Simulation summary

alpha-Al2O3 (space group R-3c), Pt on Al's site, charge +2, spin 1/2, about C1 symmetry, nucleus: O with 3 Al at 1.87 to 2.02 Å and 1 Pt at 1.96 Å, 1.96 Å from the atom with the most spin, mean of 2 alike / HSE06 / ¹⁷O HFC principal value A_ii (lowest in magnitude): 2.56 MHz / principal component of A(¹⁷O) with the second-largest magnitude: 3.51 MHz / oxygen-17 hyperfine interaction tensor eigenvalue farthest from zero: -18.1 MHz / core-polarisation term of the isotropic ¹⁷O HFCC: 5.08 MHz
baddeleyite (zirconium dioxide), Ni dopant on a Zr site (Ni_Zr), charge +2, spin 1, about C1 symmetry, nucleus: O with 1 Ni at 1.86 Å and 2 Zr at 2.11 to 2.17 Å, 2.59 Å from the atom with the most spin / HSE06 (remark: a lower, rearranged state exists) / ¹⁷O HFC principal value A_ii (lowest in magnitude): -0.20 MHz / principal component of A(¹⁷O) with the second-largest magnitude: 0.62 MHz / oxygen-17 hyperfine interaction tensor eigenvalue farthest from zero: -9.36 MHz / core-polarisation term of the isotropic ¹⁷O HFCC: 2.14 MHz
HfZrO4 (HZO) (space group Pc, #7), Fe dopant on a Hf site (Fe_Hf), polar orthorhombic phase, Hf and Zr in alternate (001) planes, charge +1, spin 5/2, about C1 symmetry, nucleus: O with 1 Fe at 2.07 Å, 1 Hf at 2.09 Å and 2 Zr at 2.11 to 2.25 Å, 2.07 Å from the atom with the most spin / HSE06 (remark: a lower, rearranged state exists) / ¹⁷O HFC principal value A_ii (lowest in magnitude): -6.96 MHz / principal component of A(¹⁷O) with the second-largest magnitude: -7.90 MHz / oxygen-17 hyperfine interaction tensor eigenvalue farthest from zero: -20.6 MHz / core-polarisation term of the isotropic ¹⁷O HFCC: 3.61 MHz
beta-gallium(III) oxide (space group C2/m, #12), Hf-Li pair (Hf_Ga–Li_Ga), charge 0, spin 1/2, on the Ga site with 6 O at a mean 2.00 Å and the Ga site with 6 O at a mean 2.00 Å, about C1 symmetry, nucleus: O with 2 Ga at 1.90 to 2.06 Å and 1 Li at 2.13 Å, with the most spin / HSE06 / ¹⁷O HFC principal value A_ii (lowest in magnitude): 80.0 MHz / principal component of A(¹⁷O) with the second-largest magnitude: 82.8 MHz / oxygen-17 hyperfine interaction tensor eigenvalue farthest from zero: -315 MHz / core-polarisation term of the isotropic ¹⁷O HFCC: 112 MHz
monoclinic hafnia (space group P21/c, #14), Nb-H pair (Nb_Hf–H_i), charge +1, spin 1/2, about C1 symmetry, nucleus: O with 1 H at 1.91 Å, 1 Nb at 2.05 Å and 2 Hf at 2.08 to 2.14 Å, 2.05 Å from the atom with the most spin / HSE06 / ¹⁷O HFC principal value A_ii (lowest in magnitude): 5.57 MHz / principal component of A(¹⁷O) with the second-largest magnitude: -6.58 MHz / oxygen-17 hyperfine interaction tensor eigenvalue farthest from zero: 7.25 MHz / core-polarisation term of the isotropic ¹⁷O HFCC: 1.63 MHz
rutile germania, Mn dopant on a Ge site (Mn_Ge), charge -1, spin 2, about D2h symmetry, nucleus: O with 3 Ge at 1.84 to 1.90 Å, 4.4 Å from the atom with the most spin, mean of 2 alike / HSE06 / ¹⁷O HFC principal value A_ii (lowest in magnitude): -2.58 MHz / principal component of A(¹⁷O) with the second-largest magnitude: -2.61 MHz / oxygen-17 hyperfine interaction tensor eigenvalue farthest from zero: -3.29 MHz / core-polarisation term of the isotropic ¹⁷O HFCC: 0.05 MHz
HfSiO4 (space group I41/amd), Y on Hf's site next to Y on Hf's site, charge 0, spin 1, about C2h symmetry, nucleus: O with 1 Si at 1.61 Å, 1 Y at 2.20 Å and 1 Hf at 2.23 Å, 2.91 Å from the atom with the most spin, mean of 4 alike / HSE06 / ¹⁷O HFC principal value A_ii (lowest in magnitude): -0.13 MHz / principal component of A(¹⁷O) with the second-largest magnitude: 0.49 MHz / oxygen-17 hyperfine interaction tensor eigenvalue farthest from zero: -8.95 MHz / core-polarisation term of the isotropic ¹⁷O HFCC: 2.61 MHz
tetragonal rutile stannic oxide, Cr dopant on a Sn site (Cr_Sn), charge +1, spin 1/2, about D2h symmetry, nucleus: O with 1 Cr at 1.90 Å and 2 Sn at 2.12 to 2.14 Å, 1.9 Å from the atom with the most spin, mean of 4 alike / HSE06 (remark: the ground state is unsure) / ¹⁷O HFC principal value A_ii (lowest in magnitude): 3.76 MHz / principal component of A(¹⁷O) with the second-largest magnitude: -7.54 MHz / oxygen-17 hyperfine interaction tensor eigenvalue farthest from zero: 26.2 MHz / core-polarisation term of the isotropic ¹⁷O HFCC: -9.34 MHz